DFT results

With transition-state theory on r2SCAN+rVV10, we obtain for Mo(CO)6 adsorbed on a full inhibitor layer of hexafluoroacetylacetone (enol) (bound by Hhfac → C5HO2F6* + ½ H2; 2.6 per nm²), less one molecule per cell, on Mo(110) (clean surface) (1.54 nm² cell) (remark: not checked against measurements; with estimated vibrations) an activation energy of non-dissociative desorption at 250 °C (Arrhenius) of 1.07 eV, a log10 of the pre-exponential factor for molecular desorption in s⁻¹ at 250 °C of 19.1, a log10 of the rate constant for non-dissociative desorption in s⁻¹ at 150 °C of 6.4, a log10 of the rate constant for non-dissociative desorption in s⁻¹ at 250 °C of 8.8 and a log10 of the rate constant for non-dissociative desorption in s⁻¹ at 350 °C of 10.4.
Calculations on the aqueous cleavage of the Si-O bond of Si(OH)2-O in the ring Si(OH)2O(SiH2O)3 (a cluster model of SiO2) by HF (3 further explicit waters, etchant at 1 mol/L, associative path) with r2SCAN-D4/SMD//B3LYP-D4 (remark: this method missed its lab check) yield a Gibbs free energy of activation ΔG‡ at 25 °C for the greatest climb from the reactants or any previously reached minimum of 48.9 kJ mol⁻¹ and a log10(k_Eyring/s⁻¹) per bond at 25 °C with 1 mol/L etchant of 4.2.
Calculations on F-adsorbed RhSi(011) (MnP-type, Si-terminated, axes b < a < c) (1.58 nm² cell) with optB88-vdW//rev-vdW-DF2 (remark: not checked against measurements; the surface itself rearranges; lies above a mixture of thinner and denser layers in rev-vdW-DF2; may be far too high, as forms that rebuild the surface were set aside) yield an average formation energy per adsorbate with respect to F2 gas, 10.1 adsorbates/nm² of -3.76 eV.
Calculations on the gas-phase dissociative electron attachment e⁻ + TaCl2(NMe2) → TaCl(NMe2)⁻ + Cl with B2GP-PLYP-D3(BJ)//ωB97X-D3(BJ) (remark: not checked against measurements; a ground state's spin is unsure) yield a minimum energy thermochemically required for the reaction at 0 K of 4.21 eV.
With harmonic transition-state theory on optB88-vdW//rev-vdW-DF2, we obtain for the reaction HN(CH3)2* → N(CH3)2* + H* on Si-terminated ZrSi2(021) (axes c < a < b) (remark: the same calculation in rev-vdW-DF2 missed its lab check on barriers) a log10 of the forward rate constant in s⁻¹ at 200 °C of 6.8, a log10 of the forward rate constant in s⁻¹ at 300 °C of 7.9, a log10 of the forward rate constant in s⁻¹ at 400 °C of 8.6, a log₁₀(k_−1/s⁻¹), reverse step, per site with θ = 1 for each reacting adsorbate, T = 300 °C of -0.9 and a log10 of the reactive sticking probability at 300 °C of -0.8.
With rev-vdW-DF2, we obtain for the band of the antisymmetric Si-O stretch of O bonded to two Si (one mode per cell) at the reacting site after the step O-H* + SiH2I2 → O-SiH2I* + HI on amorphous SiO2 surface model (OH coverage = 4.1 nm⁻²) (1.5 nm² cell) (remark: such values missed their lab check in r2SCAN+rVV10; one small patch, and a learned potential made the glass; the product may have lower forms) a harm. freq. of 1098 cm^-1.
Calculations on the gas-phase reaction TiCl3(NH2) → TiCl3 + NH2 with a collision-limit estimate on r2SCAN-D4//PBE0-D3(BJ) (remark: not checked against measurements) yield an upper-bound log10 k(p→∞) at 200 °C, with k in s⁻¹ of -20.2, an upper-bound log10 k(p→∞) at 300 °C, with k in s⁻¹ of -13.7 and an upper-bound log10 k(p→∞) at 400 °C, with k in s⁻¹ of -9.1.
With PBEsol on r2SCAN+rVV10 geometries, we obtain for a Pca2_1 HfO2 (010) slab in vacuum (4 cation layers) (polar axis c, with 2 × (O replaced by 2 F) on each face per 26 Å² cell) (remark: not checked against measurements; it may have no barrier to the lower form; only metastable) an E_surf (mean of both faces, relative to the crystal and free HF and H2O at 0 K) of -0.81 J m-2, a ΔE vs. bulk m-phase (P21/c) and free HF and H2O at 0 K of -271.3 meV per cation, a substitution energy per O replaced with 2 F, relative to the clean slab, with HF as reactant and H2O as by-product (negative if exothermic) of -2.224 eV and an absolute vacuum-level difference between the two surfaces of 2.15 eV.
Calculations on a dangling bond of Si3≡C• type near the Al2O3/4H-SiC(0001) interface (1.0 Å into the 4H-SiC from interface 2, the C face, (000-1), of 4H-SiC against Al2O3) with HISS (remark: one site in one model; the same calculation in HSE06 failed its lab check) yield an effective correlation energy U_eff at charge state 0 of 1.97 eV.
With r2SCAN+rVV10//rev-vdW-DF2, we obtain for the reaction Ru(CH2CHCHCH2)(PhEt)* → Ru(CH2CHCHCH2)* + PhEt* on Ru(0001) precovered with 0.6 PhEt per nm² (1.59 nm² cell, PhEt: ethylbenzene) (remark: the same calculation in rev-vdW-DF2 missed its lab check on clean surfaces' barriers; the clean surface was searched harder than the layer) a transition-state energy relative to that on the clean surface, both referenced to the gas phase of 0.77 eV.
Calculations on Si-O bond breaking by the HF/H3O⁺ pair in the water-solvated Si(CH3)(OH)2-OH cluster model of a low-dielectric-constant organosilicate (3 further explicit waters, etchant at 1 mol/L, its parts already together, associative path) with r2SCAN-D4/SMD//B3LYP-D4 (remark: this method missed its lab check) yield a Gibbs free energy of activation ΔG‡ at 25 °C for the greatest climb from the reactants or any previously reached minimum of 59.3 kJ mol⁻¹ and a common logarithm of the transition-state theory (TST) rate per bond per second with 1 molar pre-associated etchant at 25 °C of 2.4.
Calculations on the reaction TaBr2* → TaBr* + Br* on N-terminated ε-TaN(10-11) with rev-vdW-DF2 yield a stretched Ta-Br bond length in the TS geometry (bond breaking) of 3.02 Å, a ν_imag of the transition state (magnitude, slab frozen) of 20 cm^-1, a Bader charge on the adsorbate in the transition state (net) of 0.20 e and a zero-point vibrational energy correction to the forward reaction barrier of -0.01 eV.
With r2SCAN+rVV10, we obtain for the reaction Si-Si + NH3 → Si-NH2 + H-Si of one molecule with one Si-Si bond in silicon (amorphous, hydrogenated, 10 at.% H, cell formula H12Si108) (at one 2.37 Å bond picked as typical, with the attacked Si bonded to 4 Si, and the leaving Si to 4 Si at angles of 90°, 96° and 116° to the bond) (remark: a learned potential made the glass; some cells of the glass have a lower form; the highest of 2 saddles) a ZPE correction to the barrier measured from the separated reactants (free gas and empty glass) of 0.12 eV.
With r2SCAN+rVV10, we obtain for the reaction Ge2H5* → GeH2* + GeH3* (decomposition of an adsorbed fragment; the group's GeH3 moves to a surface Si atom that is two bonds from its site, and its Ge atom bonds to a surface Si atom that is three or more bonds from its site) at the two atoms of one dimer (Si-Ge2H5 and Si-H) on otherwise adsorbate-free Si(001)-(2×1) (2.36 nm² cell) (remark: other bonds change too; the path was followed in a higher electronic state; the surface rearranged as it relaxed) a zero point energy correction to the activation barrier from the path's start of -0.02 eV.
Calculations on an interstitial O2 molecule in amorphous In2O3 (at a site beside a void where it rests at charge 0 as a triplet O2 molecule, with O bonded to no metal, and O bonded to In at 2.54 Å, Fermi level at the conduction band minimum, against O2 gas) with HSE06 (remark: a learned potential made the glass; not checked against measurements, and a related check on crystals missed; without dispersion; one site in one model) yield an E_f (q = 0) of 1.16 eV, an E_f (q = -1) of 0.78 eV and an E_f (q = -2) of 0.90 eV.
With r2SCAN on PBEsol geometries, we obtain for chemical (antisite) disorder in Al8 Mo3 (#12) (long-range order parameter 0.75, where 1 is ordered and 0 random) (remark: a cell changed shape, which a film might not allow) an estimated relative weight of Al states in the Fermi-level PDOS of 13 % and an estimated relative weight of Mo states in the Fermi-level PDOS of 87 %.
Calculations on the reaction [C2H3O2]* + Ru(tmm)(CO)3 → [C2H3O2]Ru(tmm)(CO)2* + CO (Ru(tmm)(CO)3 = tricarbonyl(trimethylenemethane)ruthenium) at a full inhibitor layer of acetic acid (bound by AcOH → C2H3O2* + ½ H2; 5.6 per nm²) on clean TiN(100) (1.78 nm² cell, gas at 10 Pa) with transition-state theory on optB88-vdW//r2SCAN+rVV10 (remark: not checked against measurements; from a constrained structure, not a true saddle; with estimated vibrations) yield a log10 k_fwd (k_fwd in s⁻¹, adsorbed reactant) at 250 °C of -28.1.
With LDA, we obtain for P21/c Hf0.5Zr0.5O2 with 6.25% of the cations replaced by Be, charge-balanced by O vacancies at 3.12% site concentration (stress-free, one quasi-random Hf15Zr15Be2O62 cell) (remark: not checked against measurements) a shortest lattice parameter of the pseudocubic cell of 5.082 Å, a middle pseudocubic lattice parameter of 5.120 Å and a maximum pseudocubic lattice parameter of 5.256 Å.
Calculations on a Ga atom (bonded to 5 O; 3.50 Å from the defect) at an O vacancy (charge 0; the missing O was bonded to 1 In, 1 Ga and 2 Zn; nearest metals In at 1.5 Å, Ga at 1.8 Å, Zn at 2.2 Å, Zn at 2.7 Å and Ga at 3.5 Å) in melt-quenched amorphous InGaZnO4 (quench rate 3 K/ps) with HSE06 on r2SCAN geometries (remark: such values missed their lab check; a learned potential made the glass; includes a lasting rearrangement of the glass) yield a ⁷¹Ga NMR quadrupolar coupling parameter C_Q of -11.3 MHz.
With transition-state theory on RPBE//r2SCAN+rVV10, we obtain for the reaction C (second layer) + Ge (top layer) → C (top layer) + Ge (second layer) (direct exchange between the top two layers; the two bonded atoms swap places directly, with no adatom or vacancy to help) on clean Ge(001)-2×1 (2.56 nm² cell) (remark: not checked against measurements) a base-10 logarithm of the barrier-crossing rate constant in s⁻¹ at 300 °C of -3.0, a base-10 logarithm of the barrier-crossing rate constant in s⁻¹ at 400 °C of -0.6 and a base-10 logarithm of the barrier-crossing rate constant in s⁻¹ at 500 °C of 1.2.
With HSE06 (partly with r2SCAN force constants) + T-matrix and Boltzmann transport, we obtain for the point defect Cl_{N} in c-BN (charge +2, no free-carrier scattering, 1e20 defects/cm³) (remark: the same calculation in r2SCAN missed its lab check on dopants that give free carriers; from a small supercell, whose images affect the defect strongly) a κ_L (300 K, defect mass perturbation only) of 539 W m⁻¹ K⁻¹.
Calculations on an unsupported (101) nanosheet comprising 5 cationic layers of t-ZrO2 (P42/nmc) (indexed on a 3.6 × 3.6 × 5.2 Å cell, with 1 × (3 O replaced by 2 N) on each face per 45 Å² cell) with one-shot HSE06 on r2SCAN+rVV10 orbitals and geometries (remark: not checked against measurements; it may have no barrier to the lower form; only metastable) yield an E_surf (mean of both faces, relative to the crystal and free NH3 and H2O at 0 K) of 2.68 J m-2, a ΔE vs. bulk m-phase (P21/c) and free NH3 and H2O at 0 K of 858.3 meV per cation, a ΔE per 3 O → 2 N substitution (vs. bare film, NH3 in, H2O out, negative if favorable) of 4.325 eV and an ionisation energy minus that of the adsorbate-free film (taken from the bulk valence band edge, mean of both sides) of -0.48 eV.
Calculations on an isolated pair of neutral Ag and Sn atoms (lowest electronic state found, classical scattering by the repulsive part of the potential, by centre-of-mass energy) with scalar-relativistic Hartree-Fock (remark: not checked against measurements) yield a σ_MT(E = 100 eV) of 5.43 Å², a σ_MT(E = 300 eV) of 3.55 Å², a σ_MT(E = 1000 eV) of 1.98 Å² and a σ_MT(E = 3000 eV) of 1.08 Å².
With r2SCAN+rVV10, we obtain for one adsorbed Cu atom at a B-type step (triangular microfacet) of Cu(111) with an alternating Cu–W step edge (remark: this method missed its lab check on barriers; the adatom is partly embedded, or the surface buckles under it; the added element's arrangement is assumed) a diffusion barrier for hopping along the lower step edge of 0.636 eV.
Calculations on zinc-site vanadium in wurtzite ZnO (#186) (charge +2, spin 1/2, about Cs symmetry, nucleus: O with 1 V at 1.81 Å and 3 Zn at 2.09 to 2.13 Å, 1.81 Å from the atom with the most spin, mean of 2 alike) with DD-PBE0 on HSE06 geometries yield an isotropic hyperfine interaction with the oxygen-17 nucleus of 2.68 MHz, a ¹⁷O dipolar hyperfine coupling T (A∥ = a_iso + 2T) of -6.08 MHz, an electric quadrupole interaction constant eQV_zz/h of O-17 of 1.28 MHz and a net unpaired spin inside the atomic Voronoi polyhedron of 0.011 electrons.
Calculations on an O atom (bonded to 1 In and 2 Ga; 2.70 Å from the defect) at interstitial H (charge -1; as H on metal; nearest metals In at 1.8 Å, Ga at 2.7 Å, Ga at 2.7 Å, Zn at 2.8 Å and Zn at 2.9 Å) in a-InGaZnO (In:Ga:Zn = 1:3:2) with HSE06 on r2SCAN geometries (remark: such values missed their lab check; a learned potential made the glass; usually not the lowest form at this charge) yield a ¹⁷O quadrupole coupling C_Q (eQV_zz/h) of 5.89 MHz.
With DD-r2SCAN, we obtain for the point defect Re_{Ga} in hexagonal GaN (in its lowest form at each charge) (remark: not checked against measurements) a relaxation volume for q = +2, E_F at the VBM of 5.5 Å³, a ΔV_rel (q = +2, E_F = E_C) of 17.6 Å³, a dΔE_f/dε for (001) in-plane biaxial strain (positive in tension), q = +2, ε_F = 0 at the VBM of -191 meV/% and a formation energy strain slope, uniaxial tension ∥ [100], q = +2, E_F − E_VBM = 0 of -64 meV/%.
Calculations on the B_{Si}–C_{i} pair in 4H-SiC (#186) (4H polytype, charge -1, on the Si site with 4 C at 1.88 to 1.89 Å, atom: C with 1 B at 1.48 Å and 2 C at 1.60 Å, part of the defect) with PBEsol ΔSCF on r2SCAN geometries (remark: such values missed their lab check) yield a C 1s XPS chemical shift vs. the mean of all carbon sites in the defect-free crystal of -0.53 eV.
Calculations on a layer of adsorbed acetylacetonate ligands on the Al/Ir-terminated IrAl(110) surface (1.79 nm² cell, acac: acetylacetonate) with rev-vdW-DF2 yield a work function Φ at 0.6 nm⁻² of 4.63 eV, a mean net charge per adsorbate from Bader analysis, coverage 0.6 per nm² of -1.27 e, a work function Φ at 1.1 nm⁻² of 4.25 eV, a mean net charge per adsorbate from Bader analysis, coverage 1.1 per nm² of -1.32 e, a work function Φ at 1.7 nm⁻² of 4.35 eV and a mean net charge per adsorbate from Bader analysis, coverage 1.7 per nm² of -1.68 e.
With r2SCAN+rVV10, we obtain for the reaction O(surface) + 2 HCl(g) → 2 Cl(surface) + H2O(g) on initially bare (110)-oriented rutile TiO2 after replacement of 2.6 × 10¹⁴ O atoms/cm² with 2 Cl per atom removed (1.15 nm² cell) (remark: not checked against measurements; a rebuilt layer, which a real surface needn't reach; sensitive to the slab's thickness) a mean energy change of the reaction on going from zero to this coverage of -1.11 eV and an interval-averaged reaction energy (coverage from 1.7/nm² to the current coverage) of -0.77 eV.
With ωB97X-D3(BJ), we obtain for gaseous Al(iBu)3⁻ (doublet, anion of: triisobutylaluminium (TIBA)) (remark: the ion is at best metastable) a zero-point vibrational energy of 9.897 eV.
With r2SCAN+rVV10, we obtain for a pseudomorphic Ni overlayer on Re(0001) (1 monolayer) a work function, φ of 4.33 eV, a min. distance, first deposited layer to substrate rhenium atoms of 2.54 Å, a Bader charge per atom in the first layer of -0.10 e, a layer-resolved Hirshfeld spin moment per atom of the top layer, absolute value of 0.70 μ_B and an E_d − E_F of the surface layer of -1.67 eV.